Simulation summary

With LAK on r2SCAN geometries, we obtain for an O atom (bonded to 2 In and 1 Ga; 2.35 Å from the defect) at an O vacancy holding one H (charge -1; as H on metal; the missing O was bonded to 1 In and 2 Ga; nearest metals Ga at 1.8 Å, In at 2.4 Å, Ga at 2.8 Å, In at 3.4 Å and Ga at 3.5 Å) in amorphous InGaZnO_x (In/Ga/Zn molar ratio 3/2/1) (remark: such values missed their lab check; a learned potential made the glass; it may ionize in a larger cell; metals trap two of the electrons, and in HSE06 such forms are almost never as stable as charge +1) a quadrupole coupling C_Q of ¹⁷O of 5.53 MHz.

With DFT (r2SCAN), we obtain for an O atom (bonded to 4 In; 1.81 Å from the defect) at an O vacancy with one H 3.7 Å away (charge -1; as H on metal; the missing O was bonded to 4 In; the metals nearest to the vacant site are Ga at 1.7 Å, In at 1.7 Å, In at 1.8 Å, In at 3.2 Å and Zn at 3.6 Å) in amorphous InGaZnO_x (In/Ga/Zn molar ratio 4/1/1) (remark: such values missed their lab check; a learned potential made the glass; it may ionize in a larger cell; metals trap two of the electrons, and in HSE06 such forms are almost never as stable as charge +1) a quadrupole coupling C_Q of ¹⁷O of -3.04 MHz and a field-gradient asymmetry η of 0.63.

With LAK on r2SCAN geometries, we obtain for an O atom (bonded to 2 In and 1 Ga; to 2 In and 2 Ga without the defect; 3.01 Å from the defect) at interstitial H (charge +1; as a hydroxyl; nearest metals In at 2.5 Å, Ga at 2.7 Å, In at 2.7 Å, In at 2.8 Å and Ga at 2.9 Å) in amorphous In-Ga mixed oxide with a molar In-to-Ga ratio of 1:1 (remark: such values missed their lab check; a learned potential made the glass) a quadrupole coupling C_Q of ¹⁷O of 2.81 MHz.

Calculations on an O atom (bonded to 4 In; 2.97 Å from the defect) at interstitial H (charge +1; as a hydroxyl; nearest metals Zn at 2.6 Å, In at 2.6 Å, In at 2.7 Å, In at 2.7 Å and In at 2.8 Å) in amorphous InGaZnO_x (In/Ga/Zn molar ratio 5/1/3) with HSE06 on r2SCAN geometries (remark: such values missed their lab check; a learned potential made the glass) yield a quadrupole coupling C_Q of ¹⁷O of 1.83 MHz.

Calculations on an O atom (bonded to 2 Ga and 1 Zn; 3.00 Å from the defect) at an O vacancy (charge 0; the missing O was bonded to 3 Ga; nearest metals Ga at 1.4 Å, Ga at 1.6 Å, Ga at 2.0 Å, Zn at 3.4 Å and Ga at 3.5 Å) in amorphous Ga-Zn mixed oxide with a molar Ga-to-Zn ratio of 2:1 with LAK on r2SCAN geometries (remark: such values missed their lab check; a learned potential made the glass) yield a quadrupole coupling C_Q of ¹⁷O of 5.73 MHz.

Calculations on an O atom (bonded to 2 In and 1 Zn; 3.18 Å from the defect) at interstitial H (charge +1; as a hydroxyl; nearest metals In at 2.6 Å, In at 2.6 Å, In at 2.6 Å, Ga at 2.7 Å and In at 2.8 Å) in amorphous InGaZnO_x (In/Ga/Zn molar ratio 3/1/1) with LAK on r2SCAN geometries (remark: such values missed their lab check; a learned potential made the glass; includes a lasting rearrangement of the glass) yield a quadrupole coupling C_Q of ¹⁷O of 4.69 MHz.

Calculations on an O atom (bonded to 2 In and 1 Ga; 2.61 Å from the defect) at an O vacancy (charge +2; the missing O was bonded to 2 In and 2 Ga; nearest metals Ga at 2.3 Å, In at 2.3 Å, Ga at 2.4 Å, In at 2.6 Å and Ga at 3.4 Å) in amorphous In-Ga mixed oxide with a molar In-to-Ga ratio of 3:1 with HSE06 on r2SCAN geometries (remark: such values missed their lab check; a learned potential made the glass; includes a lasting rearrangement of the glass) yield a quadrupole coupling C_Q of ¹⁷O of 6.36 MHz.

With HSE06 on r2SCAN geometries, we obtain for an O atom (bonded to 1 In and 2 Ga; 3.60 Å from the defect) at interstitial H (charge -1; as H on metal; nearest metals Ga at 1.6 Å, In at 2.5 Å, Ga at 2.7 Å, Ga at 2.8 Å and In at 3.5 Å) in amorphous In-Ga mixed oxide with a molar In-to-Ga ratio of 1:2 (remark: such values missed their lab check; a learned potential made the glass; usually not the lowest form at this charge; includes a lasting rearrangement of the glass) a quadrupole coupling C_Q of ¹⁷O of 5.05 MHz.

Calculations on an O atom (bonded to 1 In and 2 Ga; 2.78 Å from the defect) at an O vacancy holding two H (charge +2; as one H on metal and a hydroxyl; the missing O was bonded to 1 In, 1 Ga and 2 Zn; nearest metals Zn at 1.9 Å, Zn at 2.0 Å, Ga at 2.2 Å, In at 2.4 Å and Ga at 3.5 Å) in amorphous In-Ga-Zn oxide (In:Ga:Zn = 1:4:1) with HSE06 on r2SCAN geometries (remark: such values missed their lab check; a learned potential made the glass; the structure isn't a minimum in HSE06) yield a quadrupole coupling C_Q of ¹⁷O of 5.93 MHz.

Calculations on an O atom (bonded to 1 Ga and 3 Zn; 2.90 Å from the defect) at an O vacancy holding one H (charge +1; as H on metal; the missing O was bonded to 1 Ga and 3 Zn; nearest metals Zn at 1.7 Å, Zn at 2.0 Å, Ga at 2.1 Å, Zn at 2.9 Å and Ga at 3.4 Å) in amorphous Ga-Zn mixed oxide with a molar Ga-to-Zn ratio of 1:1 with LAK on r2SCAN geometries (remark: such values missed their lab check; a learned potential made the glass) yield a quadrupole coupling C_Q of ¹⁷O of -3.09 MHz.

With HSE06 on r2SCAN geometries, we obtain for an O atom (bonded to 3 Ga at 1.86 to 2.08 Å) in amorphous In-Ga mixed oxide with a molar In-to-Ga ratio of 1:5 (undefected host, quenched structure no. 5) (remark: such values missed their lab check; a learned potential made the glass) a quadrupole coupling C_Q of ¹⁷O of 4.07 MHz.

Calculations on an O atom (bonded to 2 In, 1 Ga and 1 Zn; 2.83 Å from the defect) at interstitial H (charge -1; as H on metal; nearest metals Ga at 1.5 Å, Ga at 2.5 Å, Ga at 2.7 Å, In at 2.9 Å and In at 3.2 Å) in amorphous In-Ga-Zn oxide (In:Ga:Zn = 2:3:1) with HSE06 on r2SCAN geometries (remark: such values missed their lab check; a learned potential made the glass; usually not the lowest form at this charge) yield a quadrupole coupling C_Q of ¹⁷O of 2.32 MHz.

With DFT (r2SCAN), we obtain for an O atom (bonded to 3 Ga; 3.92 Å from the defect) at interstitial H (charge -1; as H on metal; nearest metals In at 1.7 Å, In at 2.7 Å, In at 2.9 Å, In at 3.3 Å and In at 3.4 Å) in amorphous In-Ga mixed oxide with a molar In-to-Ga ratio of 2:1 (remark: such values missed their lab check; a learned potential made the glass; usually not the lowest form at this charge; includes a lasting rearrangement of the glass) a quadrupole coupling C_Q of ¹⁷O of 5.56 MHz and a field-gradient asymmetry η of 0.11.

With HSE06 on r2SCAN geometries, we obtain for an O atom (bonded to 4 In at 2.13 to 2.39 Å) in amorphous InGaZnO_x (In/Ga/Zn molar ratio 10/1/1) (undefected host, quenched structure no. 6) (remark: such values missed their lab check; a learned potential made the glass) a quadrupole coupling C_Q of ¹⁷O of 2.21 MHz.

Calculations on an O atom (bonded to 1 In and 2 Ga; 2.64 Å from the defect) at interstitial H (charge -1; as H on metal; nearest metals Zn at 1.6 Å, Ga at 1.9 Å, Ga at 2.7 Å, Zn at 2.7 Å and Zn at 3.6 Å) in amorphous In-Ga-Zn oxide (In:Ga:Zn = 1:3:2) with LAK on r2SCAN geometries (remark: such values missed their lab check; a learned potential made the glass; usually not the lowest form at this charge) yield a quadrupole coupling C_Q of ¹⁷O of 3.52 MHz.

Calculations on an O atom (bonded to 1 In, 1 Ga and 2 Zn; 3.88 Å from the defect) at an O vacancy holding one H (charge +1; as H on metal; the missing O was bonded to 2 Ga and 1 Zn; nearest metals Ga at 1.8 Å, Zn at 2.2 Å, Ga at 2.9 Å, Zn at 3.1 Å and Zn at 3.2 Å) in amorphous In-Ga-Zn oxide (In:Ga:Zn = 1:1:2) with LAK on r2SCAN geometries (remark: such values missed their lab check; a learned potential made the glass; includes a lasting rearrangement of the glass) yield a quadrupole coupling C_Q of ¹⁷O of 4.88 MHz.

Calculations on an O atom (bonded to 2 In and 2 Zn; 2.52 Å from the defect) at an O vacancy holding one H (charge +1; as H on metal; the missing O was bonded to 1 In and 3 Zn; nearest metals Zn at 1.9 Å, Zn at 2.0 Å, In at 2.3 Å, Zn at 2.6 Å and Zn at 3.4 Å) in amorphous In-Zn mixed oxide with a molar In-to-Zn ratio of 1:2 with HSE06 on r2SCAN geometries (remark: such values missed their lab check; a learned potential made the glass) yield a quadrupole coupling C_Q of ¹⁷O of 2.08 MHz.

Calculations on an O atom (bonded to 1 In, 1 Ga and 1 Zn at 1.81 to 2.05 Å) in amorphous InGaZnO_x (In/Ga/Zn molar ratio 2/1/1) (undefected host, quenched structure no. 8) with DFT (r2SCAN) (remark: such values missed their lab check; a learned potential made the glass) yield a quadrupole coupling C_Q of ¹⁷O of 4.49 MHz and a field-gradient asymmetry η of 0.68.

With LAK on r2SCAN geometries, we obtain for an O atom (bonded to 2 Ga and 1 Zn; to 3 Ga and 1 Zn without the defect; 3.19 Å from the defect) at interstitial H (charge +1; as a hydroxyl; nearest metals Ga at 2.4 Å, Ga at 2.4 Å, Ga at 2.6 Å, Zn at 2.7 Å and Zn at 3.1 Å) in amorphous Ga-Zn mixed oxide with a molar Ga-to-Zn ratio of 5:1 (remark: such values missed their lab check; a learned potential made the glass) a quadrupole coupling C_Q of ¹⁷O of 4.16 MHz.

Calculations on an O atom (bonded to 1 In and 3 Zn; 3.63 Å from the defect) at interstitial H (charge +1; as a hydroxyl; nearest metals Zn at 2.3 Å, Zn at 2.4 Å, Zn at 2.5 Å, Zn at 2.8 Å and In at 3.3 Å) in amorphous In-Zn mixed oxide with a molar In-to-Zn ratio of 1:3 with LAK on r2SCAN geometries (remark: such values missed their lab check; a learned potential made the glass; includes a lasting rearrangement of the glass) yield a quadrupole coupling C_Q of ¹⁷O of -0.97 MHz.

Calculations on an O atom (bonded to 3 In at 2.06 to 2.16 Å) in am-In2O3 (undefected host, quenched structure no. 5) with HSE06 on r2SCAN geometries (remark: such values missed their lab check; a learned potential made the glass) yield a quadrupole coupling C_Q of ¹⁷O of 4.94 MHz.

With LAK on r2SCAN geometries, we obtain for an O atom (bonded to 2 Ga and 1 Zn; 3.73 Å from the defect) at interstitial H (charge -1; as a hydroxyl; nearest metals Ga at 2.4 Å, Ga at 2.4 Å, In at 2.8 Å, Ga at 2.9 Å and Ga at 3.0 Å) in amorphous InGaZnO_x (In/Ga/Zn molar ratio 1/2/1) (remark: such values missed their lab check; a learned potential made the glass; it may ionize in a larger cell; metals trap two of the electrons, and in HSE06 such forms are almost never as stable as charge +1; includes a lasting rearrangement of the glass) a quadrupole coupling C_Q of ¹⁷O of 4.83 MHz.

Calculations on an O atom (bonded to 3 In and 1 Zn; 2.72 Å from the defect) at an O vacancy (charge +2; the missing O was bonded to 2 In and 2 Zn; nearest metals In at 2.3 Å, In at 2.6 Å, Zn at 2.7 Å, Zn at 3.0 Å and Zn at 3.1 Å) in amorphous InGaZnO_x (In/Ga/Zn molar ratio 2/1/3) with LAK on r2SCAN geometries (remark: such values missed their lab check; a learned potential made the glass) yield a quadrupole coupling C_Q of ¹⁷O of 2.20 MHz.

With DFT (r2SCAN), we obtain for an O atom (bonded to 4 Zn; 3.36 Å from the defect) at an O vacancy (charge 0; the missing O was bonded to 4 Zn; nearest metals Zn at 1.7 Å, Zn at 1.8 Å, Zn at 1.9 Å, Zn at 2.1 Å and Zn at 3.2 Å) in amorphous In-Zn mixed oxide with a molar In-to-Zn ratio of 1:5 (remark: such values missed their lab check; a learned potential made the glass; it may ionize in a larger cell) a quadrupole coupling C_Q of ¹⁷O of 2.96 MHz and a field-gradient asymmetry η of 0.30.

Calculations on an O atom (bonded to 1 Ga and 3 Zn; 2.78 Å from the defect) at an O vacancy with one H 3.4 Å away (charge -1; as H on metal; the missing O was bonded to 3 In and 1 Ga; the metals nearest to the vacant site are Ga at 1.5 Å, Zn at 1.9 Å, Ga at 2.2 Å, Zn at 3.2 Å and Ga at 3.3 Å) in am-InGaZnO4 with LAK on r2SCAN geometries (remark: such values missed their lab check; a learned potential made the glass; metals trap two of the electrons, and in HSE06 such forms are almost never as stable as charge +1) yield a quadrupole coupling C_Q of ¹⁷O of -3.17 MHz.

Calculations on an O atom (bonded to 4 In at 2.17 to 2.43 Å) in amorphous In-Zn mixed oxide with a molar In-to-Zn ratio of 5:1 (undefected host, quenched structure no. 6) with DFT (r2SCAN) (remark: such values missed their lab check; a learned potential made the glass) yield a quadrupole coupling C_Q of ¹⁷O of 2.79 MHz and a field-gradient asymmetry η of 0.78.

With DFT (r2SCAN), we obtain for an O atom (bonded to 3 Ga at 1.87 to 1.92 Å) in amorphous Ga2O3 (defect-free, quenched sample 6) (remark: such values missed their lab check; a learned potential made the glass) a quadrupole coupling C_Q of ¹⁷O of 6.12 MHz and a field-gradient asymmetry η of 0.25.

Calculations on an O atom (bonded to 1 Ga and 2 Zn; 2.85 Å from the defect) at an O vacancy (charge +2; the missing O was bonded to 4 Zn; nearest metals Zn at 2.1 Å, Zn at 2.4 Å, Zn at 2.6 Å, Zn at 3.0 Å and Ga at 3.2 Å) in amorphous Ga-Zn mixed oxide with a molar Ga-to-Zn ratio of 1:5 with HSE06 on r2SCAN geometries (remark: such values missed their lab check; a learned potential made the glass; includes a lasting rearrangement of the glass) yield a quadrupole coupling C_Q of ¹⁷O of 5.68 MHz.

Calculations on an O atom (bonded to 4 Zn at 1.96 to 2.00 Å) in amorphous Ga-Zn mixed oxide with a molar Ga-to-Zn ratio of 1:2 (undefected host, quenched structure no. 4) with HSE06 on r2SCAN geometries (remark: such values missed their lab check; a learned potential made the glass) yield a quadrupole coupling C_Q of ¹⁷O of 2.22 MHz.

Calculations on an O atom (bonded to 3 In; 2.65 Å from the defect) at an O vacancy holding one H (charge -1; as H on metal; the missing O was bonded to 3 In and 1 Ga; nearest metals In at 2.2 Å, In at 2.6 Å, Ga at 2.7 Å, In at 2.8 Å and In at 3.3 Å) in amorphous InGaZnO_x (In/Ga/Zn molar ratio 5/1/6) with HSE06 on r2SCAN geometries (remark: such values missed their lab check; a learned potential made the glass; it may ionize in a larger cell; metals trap two of the electrons, and in HSE06 such forms are almost never as stable as charge +1) yield a quadrupole coupling C_Q of ¹⁷O of 4.79 MHz.

With DFT (r2SCAN), we obtain for an O atom (bonded to 1 Ga and 2 Zn; 3.63 Å from the defect) at an O vacancy holding one H (charge -1; as H on metal; the missing O was bonded to 1 Ga and 2 Zn; nearest metals Zn at 1.4 Å, Ga at 1.8 Å, Zn at 2.0 Å, Zn at 3.4 Å and In at 3.6 Å) in amorphous InGaZnO_x (In/Ga/Zn molar ratio 1/1/4) (remark: such values missed their lab check; a learned potential made the glass; it may ionize in a larger cell; metals trap two of the electrons, and in HSE06 such forms are almost never as stable as charge +1) a quadrupole coupling C_Q of ¹⁷O of 4.01 MHz and a field-gradient asymmetry η of 0.51.